DFT results

At the PBEsol level, the (103) surface of Ti5WAlSnO [Pmn21] shows a surface formation energy of 2.3 J/m^2.
At the r2SCAN level, the (101) face of Sn2TlMg2As5 [No. 1] (remark: may be polar) shows a surface formation energy of 0.7 J/m^2.